## YScCu2O4 (P-3m1, No. 164), (11-20) face, 8.4 Å thin film
DFT-PBEsol results
computed energy band gap: 2.05 eV

## Ru2ZnO6 (P4_2/mnm, No. 136)
PBEsol+DMFT results
maximum dynamically screened moment of a d shell in the paramagnetic state: 0.597 μB
maximum equal-time d-shell moment: 1.786 μB

## Mn2TiSe4 (Cm, No. 8), (010) face, 8.7 Å thin film
DFT-r2SCAN results
γ_surf: 0.44 J/m^2

## Ca2NF (Fd-3m), (001) surface, 4.9 Å film
DFT-HSE06 results
EA: 1.43 eV

## Pd5Zn2Al (I4/mmm, No. 139)
PET-OMat-S (machine-learned potential) results
bulk modulus K: 150 GPa

## VTaNbC3 (I4mm, No. 107), (110) face, 4.4 Å thin film
MACE-MPA-0 (machine-learned potential) results
γ_surf: 1.78 J/m^2

## Ga5SiP2As3Sb (Cm, No. 8), dopants on mutually distant sites
DFT-PBEsol results
pair interaction energy (negative = attractive): -0.155 eV

## Hf5ZrFe8In2 (C2/m, No. 12)
DFT-HSE06 results
volume: 15.1 Å3/atom

## Ti2Pt9Ge (P4/mmm, No. 123), copper replacing platinum (CuPt) (site 1 of 4), sublattice concentration 1/18
DFT-r2SCAN results
cell parameter a: 3.925 Å
unit-cell edge length c: 11.67 Å
average distance from the dopant site to its 12 nearest neighbors: 2.762 Å
relative change in volume per atom: -1.006 %

## NaAcTe2, film with its surfaces parallel to the (11-20) planes, parent-cubic {110} orientation, thickness of about 9 Å, with replacement of the outermost actinium by antimony
DFT-PBEsol results
computed energy band gap: 1.12 eV

## SnGe4C (I-4m2, No. 119), arsenic replacing germanium (AsGe) (next to 2 Ge and 2 Sn), sublattice concentration 1/20
DFT-HSE06 results
average DOS within approximately ±0.4 eV of the Fermi level: 0.125 states/eV per atom

## Ni2Se3 (R-3c), (10-11) surface, 10.0 Å film
DFT-PBEsol results
computed energy band gap: 0.00 eV